DyNiAl (P-62m) was studied in r2SCAN, harmonic, where its r2SCAN rms vibrational amplitude of Ni per Cartesian direction at 298 K equals 0.093 Å.